Computed values

r²SCAN+rVV10//rev-vdW-DF2 gives Si2H6 adsorbed on Si-terminated Mo3Si(110) precovered with 3.0 CO per nm² (1.35 nm² cell) (remark: the same calculation in rev-vdW-DF2 missed its lab check on clean surfaces; an adsorbate has partly split) an adsorption energy (negative if bound) of -1.87 eV and a change in adsorption energy from the clean surface (positive if weaker) of -0.01 eV.
r²SCAN+rVV10//rev-vdW-DF2 predicts that HCl adsorbed on Al/Rh-terminated RhAl(110) precovered with 8.9 O per nm² (1.01 nm² cell) (remark: the same calculation in rev-vdW-DF2 missed its lab check on clean surfaces; the surface itself rearranges; an adsorbed state may be short-lived; only a state on top of the layer, and a chemisorbed one may have been missed; may include a further rebuilding of the surface) has an adsorption energy (negative if bound) of -0.46 eV.
r²SCAN+rVV10 gives SiH3(NMe2) adsorbed on hydroxylated MgO(111), with 13.1 bridging OH per nm² (coverage 1.09 per nm², intact) (remark: not checked against measurements) an adsorption energy (negative if bound) of -0.46 eV.
HSE06-D3//r²SCAN+rVV10 gives clean monoclinic HfO<sub>2</sub>(-111) substrate after WCl<sub>6</sub> adsorption (adsorbed without dissociation, 0.76/nm²) (remark: not checked against measurements; at best metastable, as a reacted form is lower in r2SCAN+rVV10; a bond of the surface opens) an adsorption energy (negative if bound) of -2.12 eV.
RPBE//rev-vdW-DF2 gives Ru(CO)<sub>5</sub> on C<sub>2</sub>H<sub>5</sub>-covered, Al-terminated RuAl(100) (C<sub>2</sub>H<sub>5</sub> coverage 5.0 nm⁻²) (surface cell area 1.61 nm²) (remark: the same calculation in rev-vdW-DF2 missed its lab check on clean surfaces) an adsorption energy (negative if bound) of 2.28 eV and a change in adsorption energy from the clean surface (positive if weaker) of 2.68 eV.
RPBE//rev-vdW-DF2 gives adsorbed BH<sub>3</sub> on Ru(0001) bearing 1.3 preadsorbed 1,1,1,5,5,5-hexafluoroacetylacetonate (hfac) groups per nm² (1.59 nm² cell, hfac: hexafluoroacetylacetonate) (remark: the same calculation in rev-vdW-DF2 missed its lab check on clean surfaces) an adsorption energy (negative if bound) of -2.40 eV.
RPBE//rev-vdW-DF2 gives adsorbed AlH(CH<sub>3</sub>)<sub>2</sub> on Me-amd-precovered (3.0 nm⁻²) Al/Ni-terminated NiAl(110) (1.64 nm² cell, Me-amd: N,N'-dimethylacetamidinate) (remark: the same calculation in rev-vdW-DF2 missed its lab check on clean surfaces) an adsorption energy (negative if bound) of 1.47 eV.
RPBE//rev-vdW-DF2 gives CH<sub>3</sub>OH(ads) on Mo(110) with an initial EtCp coverage of 2.3 per nm² (surface cell area 1.75 nm²) (remark: the same calculation in rev-vdW-DF2 missed its lab check on clean surfaces) an adsorption energy (negative if bound) of 0.13 eV.
rev-vdW-DF2//r²SCAN+rVV10 predicts that SiH3(NMe2) adsorbed on bare InAs(110) (adsorbed without dissociation, 0.64/nm²) (remark: the same calculation in r2SCAN+rVV10 missed its lab check) has an adsorption energy (negative if bound) of -0.78 eV.
r²SCAN+rVV10//rev-vdW-DF2 gives Si2Cl6 adsorbed on Si-terminated NbSi2(10-12) precovered with 13.7 F per nm² (1.53 nm² cell) (remark: the same calculation in rev-vdW-DF2 missed its lab check on clean surfaces; the surface itself rearranges; may include a further rebuilding of the surface) an adsorption energy (negative if bound) of -0.60 eV and a change in adsorption energy from the clean surface (positive if weaker) of -0.05 eV.
RPBE-D3//r²SCAN+rVV10 gives SiF<sub>4</sub> on alpha-cristobalite SiO<sub>2</sub>(101) bearing 4.9 surface F per nm² (adsorbed without dissociation, 0.61/nm²) (remark: not checked against measurements) an adsorption energy (negative if bound) of -0.21 eV.
HSE06-D3//r²SCAN+rVV10 gives SiMe3Cl adsorbed on GaN(0001), with H on three in four of the top Ga atoms (coverage 0.95 per nm², intact) (remark: not checked against measurements; the slab has an unscreened polarization field; at best metastable, as a reacted form is lower in r2SCAN+rVV10; a bond of the surface opens) an adsorption energy (negative if bound) of -1.18 eV.
r²SCAN+rVV10 predicts that BCl<sub>3</sub> on β-Si<sub>3</sub>N<sub>4</sub>(0001) with 6.0 Cl and 6.0 NH per nm² (adsorbed without dissociation, 0.67/nm²) (remark: not checked against measurements) has an adsorption energy (negative if bound) of -0.28 eV.
optB88-vdW//rev-vdW-DF2 gives adsorbed MoF<sub>5</sub> on tetragonal MoSi<sub>2</sub>(112) (Si termination, 19.4 Mo/nm² preadsorbed) (surface cell area 1.24 nm²) (remark: the same calculation in rev-vdW-DF2 missed its lab check on clean surfaces; the surface itself rearranges; an adsorbed state may be short-lived; it may split as it lands) an adsorption energy (negative if bound) of -6.18 eV and a change in adsorption energy from the clean surface (positive if weaker) of -3.30 eV.
rev-vdW-DF2 gives RhF6 adsorbed on Si-terminated MnP-type RhSi(011) (axes b < a < c) precovered with 20.2 Rh per nm² (1.58 nm² cell) (remark: this method missed its lab check on clean surfaces; an adsorbed state may be short-lived) an adsorption energy (negative if bound) of -5.51 eV.
rev-vdW-DF2//r²SCAN+rVV10 predicts that TaCl<sub>5</sub> adsorbed on fluorinated bixbyite In<sub>2</sub>O<sub>3</sub>(111) with 3.4 bridging F per nm² (adsorbed without dissociation, 0.56/nm²) (remark: not checked against measurements; a bond of the surface opens) has an adsorption energy (negative if bound) of -1.68 eV.
r²SCAN+rVV10//rev-vdW-DF2 predicts that TaBr<sub>5</sub>/Si-terminated TaSi<sub>2</sub>(10-12) with an Cl precoverage of 7.9 nm⁻² (surface cell area 1.53 nm²) (remark: the same calculation in rev-vdW-DF2 missed its lab check on clean surfaces; the surface itself rearranges; the layer rearranges into a lower form than its reference; may include a further rebuilding of the surface) has an adsorption energy (negative if bound) of -0.52 eV.
optB88-vdW//rev-vdW-DF2 gives O2 adsorbed on Rh(111) precovered with 9.9 CO per nm² (1.01 nm² cell) (remark: the same calculation in rev-vdW-DF2 missed its lab check on clean surfaces) an adsorption energy (negative if bound) of -1.10 eV.
rev-vdW-DF2 gives CoCp2 adsorbed on Co/Si-terminated CoSi(100) precovered with 5.1 CH3 per nm² (1.56 nm² cell) (remark: this method missed its lab check on clean surfaces) an adsorption energy (negative if bound) of -0.84 eV and a change in adsorption energy from the clean surface (positive if weaker) of 0.57 eV.
RPBE-D3//r²SCAN+rVV10 predicts that WF<sub>6</sub> on clean amorphous Al<sub>2</sub>O<sub>3</sub> (adsorbed without dissociation, 0.90/nm²) (remark: not checked against measurements; partly dissociated, with a bond stretched by over 18%; one small patch, and a learned potential made the glass; at best metastable, as a reacted form is lower in r2SCAN+rVV10) has an adsorption energy (negative if bound) of -1.71 eV.
RPBE//rev-vdW-DF2 gives adsorbed CH<sub>3</sub> on Ir(211) bearing 1.6 preadsorbed 1,1,1,5,5,5-hexafluoroacetylacetonate (hfac) groups per nm² (1.82 nm² cell, hfac: hexafluoroacetylacetonate) (remark: the same calculation in rev-vdW-DF2 missed its lab check on clean surfaces) an adsorption energy (negative if bound) of -2.16 eV.
rev-vdW-DF2//r²SCAN+rVV10 predicts that SiMe3Cl adsorbed on AlN(10-10), with one OH on each top Al and one H on each top N (adsorbed without dissociation, 1.08/nm²) (remark: not checked against measurements; the surface is metastable, as it has a lower form) has an adsorption energy (negative if bound) of -0.39 eV.
RPBE-D3//r²SCAN+rVV10 gives NO on a Si(100)-(2×1) slab whose dimers each hold one NH<sub>2</sub> and one H, with all NH<sub>2</sub> on the same side of the row (adsorbed without dissociation, 0.85/nm²) (remark: not checked against measurements; at best metastable, as a reacted form is lower in r2SCAN+rVV10) an adsorption energy (negative if bound) of -0.21 eV.
r²SCAN+rVV10 predicts that pyridine adsorbed on the clean Ag(111) surface (adsorbed without dissociation, 0.87/nm²) (remark: this method missed its lab check) has an adsorption energy (negative if bound) of -0.75 eV.